DFT results

formula  space group  functional  remark  energy of mixing from ZrNbGa and ZrNbAl in the I4/mmm structure [meV/atom]
Zr2Nb2AlGa  Cmcm  HSE06  doubtful: the cell and its end members may not have kept one structure  1.825
Zr4Nb4AlGa3  Amm2  PET-MAD-S 1.6 (machine-learned potential)  doubtful: the cell and its end members may not have kept one structure  -1.683